First-principles data

Task: estimate the DFT (r2SCAN) result for ZrNb2GeC2 (P63/mmc).
Answer: atomic volume 13.9 Å³ per atom

Task: estimate the DFT (r2SCAN) result for MgIr₄Al₃ (Im3̄m).
Answer: magnetic moment 0.00 μ_B/atom

Task: estimate the r²SCAN+rVV10 result for NaAgTe₆ (R3̄m).
Answer: volumetric mass density 6.24 g/cc, cohesive energy of the solid 2.49 eV atom⁻¹ and D(E_F) 0.526 per eV per atom

Q: What does DFT (r2SCAN) give for KBaTeBr (R3m)?
A: The atomic volume is 41.4 Å³ per atom.

Task: estimate the hybrid DFT (HSE06) result for Cs₂Cu₂TiSe₄ (P4₂/mcm).
Answer: calculated bandgap energy 2.25 eV

Q: What does DFT (r2SCAN) give for half-Heusler NbRuSb (F4̄3m)?
A: The fraction of bulk lattice thermal conductivity retained at a grain size of 50 nm at 300 K (r2SCAN) is 44 %.

Q: What does DFT (PBEsol) give for TiP (P6₃/mmc)?
A: The logarithmic average phonon frequency ω_log is 28.9 meV, the λ × mean-squared phonon energy is 187 meV² and the superconducting thermodynamic critical field B_c at T = 0 K is 0 mT.

Q: What does DFT (r2SCAN) give for Ac2Cu (P-3m1)?
A: The atomic volume is 36.0 Å³ per atom.